With a mean-field microkinetic model on RPBE//rev-vdW-DF2 (worse than guessing on published processes), we obtain for thermal-mode ALD of MoSi2, step 1 MoF5, step 2 Si2Cl6, step 3 H2, on the Si-terminated tetragonal MoSi2(112) growth surface (doses: 10 Pa for 2 s then 100 Pa for 10 s then 100 Pa for 10 s, with 5 s purges) (remark: this model missed its lab check; growth from the precursor alone may be false; saturation is unsure, as dense layers rebuild the surface; no growth of MoSi2; that may be false, as this functional puts deposition too far uphill; not yet steady) a net Mo GPC at 200 °C of 0.00 atoms/nm², a net Si GPC at 200 °C of -0.039 atoms/nm², a net Mo GPC at 300 °C of 0.00 atoms/nm² and a net Si GPC at 300 °C of 0.00 atoms/nm².
Calculations on Mo thermal ALD on Mo(321) (precursor: Mo(C5H5)(CO)2(NO), reactant: H2O) (doses: 10 Pa for 2 s then 100 Pa for 10 s, with 5 s purges) with a mean-field microkinetic model on RPBE//rev-vdW-DF2 (worse than guessing on published processes) (remark: this model missed its lab check; every site acts as a step edge in the model; the model has no sink for the precursor's carbon, so any that stays limits growth; saturation is unsure, as dense layers rebuild the surface; no growth of Mo, with solid C favoured; that may be false, as this functional puts deposition too far uphill) yield a net Mo GPC at 100 °C of 0.00 atoms/nm² and a net Mo GPC at 200 °C of 0.00 atoms/nm².
Calculations on Mo(C6H6)2/SiH3CH3 thermal ALD of Mo3Si (Mo(C6H6)2 dosed first) on Si-terminated Mo3Si(110) (doses: 10 Pa for 2 s then 100 Pa for 10 s, with 5 s purges) with a mean-field microkinetic model on optB88-vdW//rev-vdW-DF2 (worse than guessing on published processes) (remark: this model missed its lab check; the model has no sink for the precursor's carbon, so any that stays limits growth; no growth of Mo3Si, with solid C favoured; that may be false, as this functional puts deposition too far uphill; the lack of growth may be false, as a ligand can't leave in the model) yield a net Mo GPC at 100 °C of 0.00 atoms/nm² and a net Si GPC at 100 °C of 0.00 atoms/nm².